Computed values

the C-decorated Σ9 (114)[1-10] symmetric tilt grain boundary in fcc Ir (interstitial impurity, 0.8 impurity atoms per nm²) was studied in DFT-r2SCAN (remark: a lower structure may exist), where its nearest-neighbour C–Ir spacing (minimum) equals 1.96 angstrom, its q_Bader(C solute) equals -0.58 e and its dilation normal to the GB plane relative to the clean GB equals 0.05 angstrom.